Calculated properties

| Compound | Space group | System | Functional | Result |
|---|---|---|---|---|
| Al1 Cd2 N1 O2 | Cmc2<sub>1</sub>, no. 36 | - | GGA-PBEsol | elastic-constant Debye temperature T<sub>D</sub> 357.5 K |
| half-Heusler YNiBi | F-43m | at 8 GPa | DFT-LDA | average volume per atom 19.6 Å3/atom |
| Ga2 Sb1 Se1 | R-3m, no. 166 | - | WC | D(E) averaged from about 0.2 eV below to about 0.2 eV above E<sub>F</sub> 0.366 states/eV per atom; average v<sub>F</sub> 9.953 10⁵ m/s |
| CaIrSn3 | I4mm | - | GGA-PBEsol | D(E) averaged from about 0.2 eV below to about 0.2 eV above E<sub>F</sub> 0.366 states/eV per atom; Hill shear modulus 14.48 GPa; E<sub>Hill</sub> 40.90 GPa; elastic modulus C<sub>11</sub> 111.7 GPa; elastic modulus C<sub>12</sub> 46.78 GPa; elastic modulus C<sub>13</sub> 68.74 GPa |
| Na2 Rb2 Se1 Te1 | P4mm, no. 99 | lattice fixed to that of K<sub>2</sub>Na<sub>2</sub>SeTe | RS-DDH | computed E<sub>g</sub> 3.67 eV |
| Br2 Ca1 Cl1 K1 | Cmcm, no. 63 | - | optB86b-vdW | average volume per atom 30.0 Å3/atom |
| Mo3S2SeTe3 | Cm | at 6 GPa | rVV10 | average volume per atom 20.8 Å3/atom |
| Br3 Cl1 H3 I2 Li3 | Cm, no. 8 | - | GGA-PBEsol | average distance between Li and its 4 nearest neighbours 2.572 Å |
| Na1 O3 Os1 | R-3c, no. 167 | - | GGA-PBEsol | E<sub>form</sub> -1.32 eV per atom |
| In3Ga2N5 | R3m | - | r²SCAN | mass per unit volume 6.622 g/cm³; average nearest-neighbour interatomic distance 2.038 Å; a-axis length 3.390 Å; c 41.87 Å; average of the 4 shortest interatomic distances from the N site 2.084 Å |
| In3 Na3 S5 Se1 | P31m, no. 157 | under 1.5 GPa | HSE | lowest optical phonon frequency at Γ (imaginary shown as negative) 83.84 1/cm |
| cubic MnZrF<sub>6</sub> | - | (001) plane strained biaxially by -1% | HSE06+BSE | binding energy of the lowest zero-momentum exciton 1.826 eV; refractive index at λ = 589 nm from the Bethe–Salpeter equation 1.446 |